DFT results

Within DLPNO-CCSD(T)/CBS//B3LYP-D4 plus ωB97M-V/SMD solvation, the aqueous cleavage of the Ti-N bond of Ti(OH)3-NH2 (a cluster model of the oxidised surface of a nitride of Ti) by F⁻ (3 further explicit waters, etchant at 1 mol/L, a path on which the metal first binds the new group) (remark: this method missed its lab check; the metal has fewer neighbors than in many solids, so may react far more easily than its film; the metal may hold too few waters; ωB97M-V's barriers on metals are below measured ones) is found to have a maximum Gibbs energy rise from the reactants or any minimum to a later transition state at 25 °C of 33.2 kJ mol⁻¹ and a log10 of the reaction rate per bond in 1/s from the Eyring equation at 25 °C with 1 M etchant of 7.0.
the HF-promoted aqueous hydrolysis of SiCl(OH)$_{2}$-Cl at the Si-Cl bond (extra explicit waters: 3, etchant: 1 M, mechanism: associative) was studied in LC-ωPBE-D3(BJ)/SMD//B3LYP-D4 (remark: this method missed its lab check), where its maximum Gibbs energy rise from the reactants or any minimum to a later transition state at 25 °C equals 51.4 kJ mol⁻¹ and its log10 of the reaction rate per bond in 1/s from the Eyring equation at 25 °C with 1 M etchant equals 3.8.
the aqueous cleavage of the Si-O bond of Si(OSi(OH)3)2F-OSi(OH)3 (a cluster model of SiO2) by water (3 further explicit waters, in pure water, associative path) was studied in ωB97M-V/C-PCM//B3LYP-D4 (remark: this method missed its lab check), where its maximum Gibbs energy rise from the reactants or any minimum to a later transition state at 25 °C equals 64.5 kJ mol⁻¹ and its log10 of the reaction rate per bond in 1/s from the Eyring equation for pure water at 25 °C equals 1.5.
the Si-Ge bond-breaking step in wet etching of SiGe (modeled by the SiH$_{3}$-GeH$_{3}$ cluster) by liquid water (3 additional explicit water molecules, pure water, direct pathway without an adduct) was studied in LC-ωPBE-D3(BJ)/SMD//B3LYP-D4 (remark: this method missed its lab check; ωB97M-V's barriers for Ge and SiGe are far above those from measured etch rates), where its maximum Gibbs energy rise from the reactants or any minimum to a later transition state at 25 °C equals 117.9 kJ mol⁻¹ and its log10 of the reaction rate per bond in 1/s from the Eyring equation for pure water at 25 °C equals -7.9.
the aqueous cleavage of the Si-C bond of Si(OH)3-CH=CH2 (a cluster model of a low-k film, as made or after a plasma) by water (alt. to lowest path found, direct mechanism with no adduct intermediate, pure H₂O, 3 additional explicit H₂O) was studied in ωB97M-V/SMD//B3LYP-D4 (remark: this method missed its lab check), where its maximum Gibbs energy rise from the reactants or any minimum to a later transition state at 25 °C equals 173.4 kJ mol⁻¹.
Within LC-ωPBE-D3(BJ)/SMD//B3LYP-D4, the aqueous cleavage of the Si-N bond of SiF3-NHSiH3 (a cluster model of silicon nitride) by acetic acid (extra explicit waters: 3, etchant: 1 M, mechanism: associative) (remark: this method missed its lab check; ωB97M-V's Si-N barriers are far below those from measured etch rates) is found to have a Gibbs energy of activation at 25 °C taken as the largest increase from the reactants or any preceding minimum on or off the reaction path of 50.1 kJ mol⁻¹ and a log10 of the reaction rate per bond in 1/s from the Eyring equation at 25 °C with 1 M etchant of 4.0.
Within ωB97M-V/C-PCM//B3LYP-D4, Si-N bond breaking by acid hydrolysis (H$_{3}$O⁺ in water, Si3N4 cluster model Si(NH$_{2}$)$_{3}$-NHSiH$_{3}$) (3 added explicit waters, c(etchant) = 1 mol/L, associative path instead of the lowest path located) (remark: this method missed its lab check; ωB97M-V's Si-N barriers are far below those from measured etch rates) is found to have a maximum Gibbs energy rise from the reactants or any minimum to a later transition state at 25 °C of 78.0 kJ mol⁻¹.
the aqueous cleavage of the In-N bond of [In(OH)3-NH2]⁻ (a cluster model of InN in an alkali) by HCl (3 further explicit waters, etchant at 1 mol/L, its parts already together, a path on which the metal first binds the new group) was studied in PBE0-D3(BJ)/SMD//B3LYP-D4 (remark: this method missed its lab check; the metal has fewer neighbors than in many solids, so may react far more easily than its film; the metal may hold too few waters; ωB97M-V's barriers on metals are below measured ones), where its maximum Gibbs energy rise from the reactants or any minimum to a later transition state at 25 °C equals 34.2 kJ mol⁻¹ and its log10 k (Eyring, per bond, k in s⁻¹, 25 °C, 1 M preassociated etchant) equals 6.8.
Within LC-ωPBE-D3(BJ)/SMD//B3LYP-D4, the aqueous cleavage of the Si-O bond of Si(NH2)(OH)2-OSiH3 (a cluster model of silicon oxynitride) by HF2⁻ (3 further explicit waters, etchant at 1 mol/L, associative path) (remark: this method missed its lab check; probably overstates the barrier, as another protonated group would leave first) is found to have a maximum Gibbs energy rise from the reactants or any minimum to a later transition state at 25 °C of 67.0 kJ mol⁻¹ and a log10 of the reaction rate per bond in 1/s from the Eyring equation at 25 °C with 1 M etchant of 1.0.
Within PBE0-D3(BJ)/SMD//B3LYP-D4, the aqueous cleavage of the Si-N bond of Si(NHSiH3)2F-NHSiH3 (a cluster model of silicon nitride) by water (3 further explicit waters, in pure water, an alternative to the lowest path found, associative path) (remark: this method missed its lab check; ωB97M-V's Si-N barriers are far below those from measured etch rates) is found to have a maximum Gibbs energy rise from the reactants or any minimum to a later transition state at 25 °C of 66.4 kJ mol⁻¹.
the aqueous cleavage of the Si-O bond of Si(CH3)(OH)2-OSiH3 (a cluster model of a low-k organosilicate) by two HF (3 further explicit waters, etchant at 1 mol/L, its parts already together, an alternative to the lowest path found, associative path) was studied in PBE0-D3(BJ)/SMD//B3LYP-D4 (remark: this method missed its lab check), where its maximum Gibbs energy rise from the reactants or any minimum to a later transition state at 25 °C equals 77.5 kJ mol⁻¹.
Within r2SCAN-D4/SMD//B3LYP-D4, the breaking of the Ge-O bond in a cluster model of SiGe oxide, GeF$_{3}$-OSiH$_{3}$, on reaction with H$_{3}$PO$_{4}$ in the aqueous phase (extra explicit waters: 3, etchant: 1 M, mechanism: associative) (remark: this method missed its lab check) is found to have a maximum Gibbs energy rise from the reactants or any minimum to a later transition state at 25 °C of 52.9 kJ mol⁻¹ and a log10 of the reaction rate per bond in 1/s from the Eyring equation at 25 °C with 1 M etchant of 3.5.
aqueous Si-O scission with H$_{2}$O$_{2}$ as the etching species (no O-O cleavage, Si(OH)F$_{2}$-OSiH$_{3}$ cluster for SiO$_{2}$) (extra explicit waters: 3, etchant: 1 M, mechanism: associative) was studied in ωB97M-V/SMD//B3LYP-D4 (remark: this method missed its lab check), where its maximum Gibbs energy rise from the reactants or any minimum to a later transition state at 25 °C equals 67.1 kJ mol⁻¹, its log10 of the reaction rate per bond in 1/s from the Eyring equation at 25 °C with 1 M etchant equals 1.0 and its log10 of the bimolecular Eyring rate constant per bond (L mol⁻¹ s⁻¹, 25 °C, dilute limit) equals 1.0.
Within PBE0-D3(BJ)/SMD//B3LYP-D4, the aqueous oxidation of the Si-Si bond of Si(OH)3-SiH3 (a cluster model of silicon) by HO2⁻ (1 further explicit water, etchant at 1 mol/L, multistep oxidation) (remark: this method missed its lab check; with so few waters the separated reactants lie too high, so the etchant seems too reactive) is found to have a maximum Gibbs energy rise from the reactants or any minimum to a later transition state at 25 °C of 24.6 kJ mol⁻¹ and a log10 of the reaction rate per bond in 1/s from the Eyring equation at 25 °C with 1 M etchant of 8.5.
the aqueous oxidation of the Si-H bond of SiH(SiH3)2-H (a cluster model of silicon) by H2O2 with HCl (+3 explicit H2O, [preassociated etchant] = 1 M, one-step oxidation) was studied in LC-ωPBE-D3(BJ)/SMD//B3LYP-D4 (remark: this method missed its lab check), where its maximum Gibbs energy rise from the reactants or any minimum to a later transition state at 25 °C equals 161.5 kJ mol⁻¹ and its log10 k (Eyring, per bond, k in s⁻¹, 25 °C, 1 M preassociated etchant) equals -15.5.
Ge-H cleavage in Ge(GeH$_{3}$)$_{2}$F-H by F⁻ (Ge cluster model, aqueous) (extra explicit waters: 3, etchant: 1 M, mechanism: associative) was studied in LC-ωPBE-D3(BJ)/SMD//B3LYP-D4 (remark: this method missed its lab check; ωB97M-V's barriers for Ge and SiGe are far above those from measured etch rates), where its maximum Gibbs energy rise from the reactants or any minimum to a later transition state at 25 °C equals 167.6 kJ mol⁻¹ and its log10 of the reaction rate per bond in 1/s from the Eyring equation at 25 °C with 1 M etchant equals -16.6.
Within ωB97M-V/SMD//B3LYP-D4, the reaction of the SiO$_{2}$ model cluster Si(OSiH$_{3}$)$_{3}$-OH with HF$_{2}$⁻ and NH$_{4}$⁺ in water that breaks the Si–O bond (3 extra explicit H2O, [preassociated etchant] = 1 M, associative mechanism) (remark: this method missed its lab check) is found to have a maximum Gibbs energy rise from the reactants or any minimum to a later transition state at 25 °C of 49.2 kJ mol⁻¹ and a log10 k (Eyring, per bond, k in s⁻¹, 25 °C, 1 M preassociated etchant) of 4.2.
the aqueous oxidation of the Si-Ge bond of SiH(GeH3)(OH)-GeH3 (a cluster model of SiGe) by peracetic acid (3 further explicit waters, etchant at 1 mol/L, multistep oxidation) was studied in ωB97M-V/C-PCM//B3LYP-D4 (remark: this method missed its lab check; ωB97M-V's barriers for Ge and SiGe are far above those from measured etch rates), where its maximum Gibbs energy rise from the reactants or any minimum to a later transition state at 25 °C equals 85.5 kJ mol⁻¹ and its log10 of the reaction rate per bond in 1/s from the Eyring equation at 25 °C with 1 M etchant equals -2.2.
Within r2SCAN-D4/SMD//B3LYP-D4, the oxidation of the Si–Ge bond in the SiGe cluster model SiHF$_{2}$-GeH$_{3}$ by H$_{2}$O$_{2}$ in aqueous solution (multistep oxidation in 1 M etchant with 3 extra explicit solvent waters) (remark: this method missed its lab check; ωB97M-V's barriers for Ge and SiGe are far above those from measured etch rates) is found to have a maximum Gibbs energy rise from the reactants or any minimum to a later transition state at 25 °C of 24.9 kJ mol⁻¹ and a log10 of the reaction rate per bond in 1/s from the Eyring equation at 25 °C with 1 M etchant of 8.4.
Within PBE0-D3(BJ)/SMD//B3LYP-D4, the cleavage of the Si–O bond by HF in water for the Si(OSiH$_{3}$)(OH)F-OSiH$_{3}$ cluster model of SiO$_{2}$ (3 added explicit waters, c(etchant) = 1 mol/L, associative path instead of the lowest path located) (remark: this method missed its lab check) is found to have a maximum Gibbs energy rise from the reactants or any minimum to a later transition state at 25 °C of 48.2 kJ mol⁻¹.
Within LC-ωPBE-D3(BJ)/SMD//B3LYP-D4, Si-N bond breaking by acid hydrolysis (H$_{3}$O⁺ in water, Si3N4 cluster model Si(OH)$_{3}$-NH$_{2}$) (extra explicit waters: 3, etchant: 1 M, mechanism: associative) (remark: this method missed its lab check; ωB97M-V's Si-N barriers are far below those from measured etch rates) is found to have a maximum Gibbs energy rise from the reactants or any minimum to a later transition state at 25 °C of 31.0 kJ mol⁻¹ and a log10 of the reaction rate per bond in 1/s from the Eyring equation at 25 °C with 1 M etchant of 7.4.
Within ωB97M-V/C-PCM//B3LYP-D4, SiGe oxide etching by aqueous HF plus H$_{3}$O⁺ (cluster Ge(OH)$_{2}$F-OSiH$_{3}$, Ge-O bond broken) (3 extra explicit H2O, [preassociated etchant] = 1 M, associative mechanism) (remark: this method missed its lab check) is found to have a maximum Gibbs energy rise from the reactants or any minimum to a later transition state at 25 °C of 45.4 kJ mol⁻¹ and a log10 k (Eyring, per bond, k in s⁻¹, 25 °C, 1 M preassociated etchant) of 4.8.
Within ωB97M-V/SMD//B3LYP-D4, hydrolysis of Si(OSiH$_{3}$)$_{3}$–OH (a cluster mimicking SiO$_{2}$) at the Si–O bond promoted by H$_{3}$PO$_{4}$(aq) (3 added explicit waters, c(etchant) = 1 mol/L, associative path instead of the lowest path located) (remark: this method missed its lab check) is found to have a maximum Gibbs energy rise from the reactants or any minimum to a later transition state at 25 °C of 80.7 kJ mol⁻¹.
Within LC-ωPBE-D3(BJ)/SMD//B3LYP-D4, the splitting of the Ge–H bond in GeH(GeH$_{3}$)$_{2}$–H (a cluster mimicking Ge) by molecular water under aqueous conditions (4 additional explicit water molecules, pure water, direct pathway without an adduct) (remark: this method missed its lab check; ωB97M-V's barriers for Ge and SiGe are far above those from measured etch rates) is found to have a maximum Gibbs energy rise from the reactants or any minimum to a later transition state at 25 °C of 189.7 kJ mol⁻¹ and a log10 of the reaction rate per bond in 1/s from the Eyring equation for pure water at 25 °C of -20.4.
the cleavage of the Si–O bond by HF in water for the Si(OSiH$_{3}$)(OH)$_{2}$-OSiH$_{3}$ cluster model of SiO$_{2}$ (extra explicit waters: 6, etchant: 1 M, mechanism: associative) was studied in ωB97M-V/SMD//B3LYP-D4 (remark: this method missed its lab check), where its maximum Gibbs energy rise from the reactants or any minimum to a later transition state at 25 °C equals 59.3 kJ mol⁻¹, its log10 of the reaction rate per bond in 1/s from the Eyring equation at 25 °C with 1 M etchant equals 2.4 and its log10 of the bimolecular Eyring rate constant per bond (L mol⁻¹ s⁻¹, 25 °C, dilute limit) equals 2.4.
Within ωB97M-V/SMD//B3LYP-D4, the aqueous cleavage of the Sn-O bond of Sn(CH3)(OH)2-OSn(OH)2CH3 (a cluster model of a tin-oxo resist) by Cl⁻ (3 further explicit waters, etchant at 1 mol/L, a path on which the metal first binds the new group) (remark: this method missed its lab check; the metal has fewer neighbors than in many solids, so may react far more easily than its film; the metal may hold too few waters; ωB97M-V's barriers on metals are below measured ones; forms with a further bridge, which can be much lower, were left out) is found to have a maximum Gibbs energy rise from the reactants or any minimum to a later transition state at 25 °C of 32.3 kJ mol⁻¹ and a log10 of the reaction rate per bond in 1/s from the Eyring equation at 25 °C with 1 M etchant of 7.1.
the cleavage of the Si–N bond of Si(OH)$_{2}$-NH in cyclic Si(OH)$_{2}$NH(SiH$_{2}$NH)$_{3}$, a cluster model for silicon nitride, by aqueous OH⁻ (extra explicit waters: 3, etchant: 1 M, mechanism: associative) was studied in r2SCAN-D4/SMD//B3LYP-D4 (remark: this method missed its lab check; ωB97M-V's Si-N barriers are far below those from measured etch rates), where its maximum Gibbs energy rise from the reactants or any minimum to a later transition state at 25 °C equals 65.9 kJ mol⁻¹ and its log10 of the reaction rate per bond in 1/s from the Eyring equation at 25 °C with 1 M etchant equals 1.2.
Within r2SCAN-D4/SMD//B3LYP-D4, the cleavage of the Si–H bond in the Si(GeH$_{3}$)$_{2}$(SiH$_{3}$)–H cluster model of SiGe by OH⁻ in aqueous solution (3 added explicit waters, c(etchant) = 1 mol/L, associative path instead of the lowest path located) (remark: this method missed its lab check) is found to have a maximum Gibbs energy rise from the reactants or any minimum to a later transition state at 25 °C of 76.7 kJ mol⁻¹.
Within r2SCAN-D4/SMD//B3LYP-D4, Ge(GeH$_{3}$)$_{2}$(OH)-H oxidation at the Ge-H bond (Ge cluster model, oxidant: H$_{2}$O$_{2}$, solvent: water) (extra explicit H2O: 3, etchant: 1 mol/L, mechanism: one-step oxidation) (remark: this method missed its lab check; B3LYP-D4 and ωB97M-V disagree, so the saddle may be misplaced; ωB97M-V's barriers for Ge and SiGe are far above those from measured etch rates) is found to have a maximum Gibbs energy rise from the reactants or any minimum to a later transition state at 25 °C of 78.8 kJ mol⁻¹ and a log10 of the reaction rate per bond in 1/s from the Eyring equation at 25 °C with 1 M etchant of -1.0.
Within ωB97M-V/SMD//B3LYP-D4, aqueous-phase Si–N bond breaking by HCl in silicon nitride modeled by the Si(OH)$_{3}$-NH$_{2}$ cluster (microsolvated by 3 additional waters, 1 M etchant with its components preassociated, direct no-adduct channel other than the lowest identified) (remark: this method missed its lab check; ωB97M-V's Si-N barriers are far below those from measured etch rates) is found to have a maximum Gibbs energy rise from the reactants or any minimum to a later transition state at 25 °C of 50.1 kJ mol⁻¹.
Within PBE0-D3(BJ)/SMD//B3LYP-D4, the aqueous cleavage of the Si-Si bond of SiF-Si across the dimer of a nine-atom cage cut from Si(100) and capped with H (a cluster model of silicon) by OH⁻ (3 further explicit waters, etchant at 1 mol/L, associative path) (remark: this method missed its lab check) is found to have a maximum Gibbs energy rise from the reactants or any minimum to a later transition state at 25 °C of 42.4 kJ mol⁻¹ and a log10 of the reaction rate per bond in 1/s from the Eyring equation at 25 °C with 1 M etchant of 5.4.
the aqueous cleavage of the Si-N bond of Si(SiH3)(NH2)2-NHSiH3 (a cluster model of silicon-rich nitride) by F⁻ (extra explicit waters: 3, etchant: 1 M, mechanism: associative) was studied in DLPNO-CCSD(T)/CBS//B3LYP-D4 plus ωB97M-V/SMD solvation (remark: this method missed its lab check; the vibrations don't confirm a saddle; ωB97M-V's Si-N barriers are far below those from measured etch rates), where its maximum Gibbs energy rise from the reactants or any minimum to a later transition state at 25 °C equals 84.4 kJ mol⁻¹ and its log10 of the reaction rate per bond in 1/s from the Eyring equation at 25 °C with 1 M etchant equals -2.0.